Calculated properties

According to DFT (r2SCAN), orthorhombic MgGeN₂ has a percent change of axes for 1 percent of volume (a) of 0.34, a percent change of axes for 1 percent of volume (b) of 0.31 and a percent change of axes for 1 percent of volume (c) of 0.36.
At the DFT (r2SCAN) level, B82-Zr₂Al [P6₃/mmc] shows a percent change of axes for 1 percent of volume (a) of 0.31 and a percent change of axes for 1 percent of volume (c) of 0.37.
At the r2SCAN+rVV10 level, ZrSiTe [P4/nmm] shows a percent change of axes for 1 percent of volume (a) of 0.03 and a percent change of axes for 1 percent of volume (c) of 0.95.
At the DFT (r2SCAN) level, GaAl₃N₄ [Cm] shows a percent change of axes for 1 percent of volume (a) of 0.35, a percent change of axes for 1 percent of volume (b) of 0.33 and a percent change of axes for 1 percent of volume (c) of 0.32.
At the DFT (r2SCAN) level, Rh₂WO₆ [P4₂/mnm] shows a percent change of axes for 1 percent of volume (a) of 0.37 and a percent change of axes for 1 percent of volume (c) of 0.27.
At the DFT (r2SCAN) level, Cs4K2CuSi2O8 [P42/mnm] shows a percent change of axes for 1 percent of volume (a) of 0.35 and a percent change of axes for 1 percent of volume (c) of 0.29.
At the r2SCAN+rVV10 level, YGaTe₃ [Ama2] shows a percent change of axes for 1 percent of volume (a) of 0.09, a percent change of axes for 1 percent of volume (b) of 0.69 and a percent change of axes for 1 percent of volume (c) of 0.21.
According to DFT (r2SCAN), FeB-type ZrGe has a percent change of axes for 1 percent of volume (a) of 0.34, a percent change of axes for 1 percent of volume (b) of 0.36 and a percent change of axes for 1 percent of volume (c) of 0.30.